DFT results

Calculations on an extra S atom in amorphous Ti37Al27C36 (in one cell, at the highest saddle of the easiest endless path, with nearby atoms Al 2.24, Al 2.25, Al 2.35, Ti 3.14, Ti 3.14, Ti 3.28 Å away, without zero-point energy) with RPBE on rescaled r2SCAN geometries (remark: not checked against measurements; a site's energy may be too low, if the glass itself settled; a cell of the glass isn't fully settled; the settled glass's own saddles weren't calculated, which makes the barrier unsure; a most stable site has a host atom moved to another place, and a lower one may have been missed; for H in metallic glasses such barriers are mostly above the measured ones; a learned potential made the glass) yield an activation energy of diffusion of 2.49 eV. Calculations on a single B atom inserted into amorphous Ta$_{36}$Si$_{14}$N$_{50}$ (in one cell, at the highest saddle of the easiest endless path, with nearby atoms N 1.54, N 1.57, Si 2.08, Ta 2.34, Ta 2.34, Ta 2.79 Å away, without zero-point energy) with PBEsol on rescaled r2SCAN geometries (remark: not checked against measurements; the glass itself settled at a site, which makes this unsure; the glass itself settled at a saddle, which makes this unsure; a most stable site has a host atom moved to another place, and a lower one may have been missed; for H in metallic glasses such barriers are mostly above the measured ones; a learned potential made the glass) yield an activation energy of diffusion of 2.90 eV.